Calculated properties

wurtzite Si$_{0.5}$Ge$_{0.5}$ (space group P6$_3$mc)
functional: SCAN
orientationally averaged effective hole mass (harmonic average): 0.190 mₑ